Simulation summary

Within r2SCAN, Ti₃Zn₂O in P4₁32 is found to have a titanium 3d occupation number per atom of 3.0, a normalized first moment of the occupied Ti 3d projected density of states about EF of -1.71 eV, a zinc 3d occupation number per atom of 9.9, a normalized first moment of the occupied Zn 3d projected density of states about EF of -7.37 eV, an oxygen 2p occupation number per atom of 4.9 and a normalized first moment of the occupied O 2p projected density of states about EF of -7.17 eV.
Ba₂FeUO₆ in Fm3̄m was studied in r2SCAN+U, where its barium 5p occupation number per atom equals 5.9, its normalized first moment of the occupied Ba 5p projected density of states about the VBM equals -11.82 eV, its iron 3d occupation number per atom equals 5.6, its normalized first moment of the occupied Fe 3d projected density of states about the VBM equals -6.37 eV, its uranium 6d occupation number per atom equals 1.7 and its normalized first moment of the occupied U 6d projected density of states about the VBM equals -3.79 eV.
Sm₃Co₄Ge₁₃ in Pm3̄n was studied in r2SCAN, where its samarium 5d occupation number per atom equals 2.4, its normalized first moment of the occupied Sm 5d projected density of states about EF equals -3.60 eV, its cobalt 3d occupation number per atom equals 8.0, its normalized first moment of the occupied Co 3d projected density of states about EF equals -2.06 eV, its germanium 4s occupation number per atom equals 1.5 and its normalized first moment of the occupied Ge 4s projected density of states about EF equals -8.44 eV.
Y2Os2Ge2B in C2/m was studied in r2SCAN, where its germanium 4p occupation number per atom equals 2.9, its normalized first moment of the occupied Ge 4p projected density of states about EF equals -3.62 eV, its boron 2p occupation number per atom equals 2.4 and its normalized first moment of the occupied B 2p projected density of states about EF equals -3.38 eV.
Ac₂UAs₂N₂ in C2/m was studied in r2SCAN, where its nitrogen 2p occupation number per atom equals 3.6 and its normalized first moment of the occupied N 2p projected density of states about the VBM equals -3.04 eV.
Within r2SCAN, Ca₂NiN₂ in I4/mmm is found to have a nickel 3d occupation number per atom of 8.4, a normalized first moment of the occupied Ni 3d projected density of states about the VBM of -2.37 eV, a nitrogen 2p occupation number per atom of 4.6 and a normalized first moment of the occupied N 2p projected density of states about the VBM of -2.15 eV.
Within r2SCAN, Ca₂Rh₄ZnAs₃ in P4̄m2 is found to have an arsenic 4p occupation number per atom of 3.8 and a normalized first moment of the occupied As 4p projected density of states about EF of -4.36 eV.
Within r2SCAN, HfZrMoPd in F4̄3m is found to have a hafnium 5d occupation number per atom of 2.9, a normalized first moment of the occupied Hf 5d projected density of states about EF of -2.12 eV, a zirconium 4d occupation number per atom of 2.9, a normalized first moment of the occupied Zr 4d projected density of states about EF of -2.14 eV, a molybdenum 4d occupation number per atom of 5.6 and a normalized first moment of the occupied Mo 4d projected density of states about EF of -1.40 eV.